DFT results

According to HSE06, Cu replacing In, plus added H, near the interface of an amorphous HfO2 layer on amorphous In2O3 (a-In2O3 side of interface 1, d = 3.2 Å) (remark: one site in one model; includes a wider rearrangement of the stack; not checked against measurements) has an energy to release H to an interstitial site 4.9 Å into amorphous In2O3, Fermi level at the VBM of amorphous In2O3 of -0.60 eV.